- amorphous Ga2O3, Ga atom (bonded to 4 O; 1.92 Å from the defect) at an O vacancy (charge +2; the missing O was bonded to 3 Ga; nearest metals Ga at 1.9 Å, Ga at 2.4 Å, Ga at 2.7 Å, Ga at 3.0 Å and Ga at 3.2 Å): LAK on r2SCAN geometries (remark: such values missed their lab check; a learned potential made the glass) ⁷¹Ga quadrupole coupling C_Q (eQV_zz/h) -16.2 MHz
- amorphous indium-gallium oxide (2:1 In:Ga), Ga atom (bonded to 4 O; 3.25 Å from the defect) at an O vacancy holding two H (charge +2; as one H on metal and a hydroxyl; the missing O was bonded to 2 In and 2 Ga; nearest metals Ga at 1.8 Å, Ga at 1.9 Å, In at 2.7 Å, In at 3.2 Å and Ga at 3.5 Å): DFT-r2SCAN (remark: such values missed their lab check; a learned potential made the glass; includes a lasting rearrangement of the glass) ⁷¹Ga quadrupole coupling C_Q (eQV_zz/h) 18.6 MHz, electric field gradient asymmetry parameter 0.39
- a-InGaZnO (In:Ga:Zn = 1:1:2), Ga atom (bonded to 4 O; 3.15 Å from the defect) at interstitial H (charge -1; as H on metal; nearest metals Zn at 1.6 Å, Zn at 1.9 Å, Ga at 2.5 Å, Zn at 2.6 Å and Ga at 3.0 Å): LAK on r2SCAN geometries (remark: such values missed their lab check; a learned potential made the glass; usually not the lowest form at this charge) ⁷¹Ga quadrupole coupling C_Q (eQV_zz/h) -7.1 MHz
- amorphous gallium-zinc oxide (5:1 Ga:Zn), Ga atom (bonded to 5 O at 1.93 to 1.99 Å), pristine structure from quench run 4: LAK on r2SCAN geometries (remark: such values missed their lab check; a learned potential made the glass) ⁷¹Ga quadrupole coupling C_Q (eQV_zz/h) 23.0 MHz